First-principles data

| crystal | method | remark | result |
|---|---|---|---|
| cyclo[CH₂CH₂CH₂CH₂CH₂CH](ads) on Ir(111) | optB88-vdW//rev-vdW-DF2 | the same calculation in rev-vdW-DF2 missed its lab check | formation energy relative to CH₄(g) and H₂(g) 3.47 eV |
| dissociation of ScCl₂(NCO) into ScCl(NCO) and Cl in the gas phase | PBE0-D3(BJ)//ωB97X-D3(BJ) | not checked against measurements | energy required to break the bond at T = 0 K 5.22 eV |